DFT results

HSE06 predicts that MgIn6Sn2 in P-3m1 (remark: doubtful) has a density of states within about 0.2 eV of the Fermi energy of 0.348 states/eV per atom.
r²SCAN+rVV10 predicts that the (100) face of NiPS in P21/c (11.0 Å film) has a density of states within about 0.2 eV of the Fermi energy of 0.639 states/eV per atom.
r2SCAN predicts that the (11-20) face of β-Nb2C in P-31m (10.8 Å film) has a density of states within about 0.2 eV of the Fermi energy of 0.601 states/eV per atom.
PBEsol predicts that the (010) face of Sr3NiAu in C2/m (8.2 Å film) has a density of states within about 0.2 eV of the Fermi energy of 0.757 states/eV per atom.
PBEsol gives the (001) face of Cr2Co in I4/mmm (11.1 Å film) a density of states within about 0.2 eV of the Fermi energy of 1.077 states/eV per atom.
r2SCAN predicts that the (11-20) face of SrMg2Rh in R3m (6.9 Å film) has a density of states within about 0.2 eV of the Fermi energy of 0.577 states/eV per atom.
PBEsol predicts that the (100) surface of Ca2Al3 in Fdd2 (10.1 Å film) has a density of states within about 0.2 eV of the Fermi energy of 0.758 states/eV per atom.
HSE03 predicts that a (110) surface slab of Ba2ZnIn (about 14 Å thick) has a density of states within about 0.2 eV of the Fermi energy of 0.789 states/eV per atom.
PBEsol predicts that the (100) face of BaMgAgGe2 in I-4m2 (6.8 Å film) has a density of states within about 0.2 eV of the Fermi energy of 0.494 states/eV per atom.
r²SCAN+SOC gives the (100) face of HfZrCN in I-4m2 (11.5 Å film) (remark: doubtful) a density of states within about 0.2 eV of the Fermi energy of 0.188 states/eV per atom.
r²SCAN+D3(BJ) gives the (11-20) face of RhPt2Zn in R-3m (9.6 Å film) a density of states within about 0.2 eV of the Fermi energy of 0.866 states/eV per atom, a spin polarization ratio near the Fermi energy of -11.31 % and a largest atomic spin magnetic moment of 1.198 μ_B.
r2SCAN gives Ti2VIr3 in P4/mmm a density of states within about 0.2 eV of the Fermi energy of 0.975 states/eV per atom.
MGGAC gives Ti6NO2 in P-31m a density of states within about 0.2 eV of the Fermi energy of 0.620 states/eV per atom.
r²SCAN+SOC predicts that the (110) face of IrRhZnSn in F-43m (11.0 Å film) has a density of states within about 0.2 eV of the Fermi energy of 0.441 states/eV per atom.
mBEEF predicts that the (110) face of Ra2SrPtO6 in Fm-3m (12.1 Å film) has a density of states within about 0.2 eV of the Fermi energy of 1.030 states/eV per atom.
HISS gives the (010) face of La3Co2Ge4 in C2/m (4.2 Å film) a density of states within about 0.2 eV of the Fermi energy of 0.448 states/eV per atom.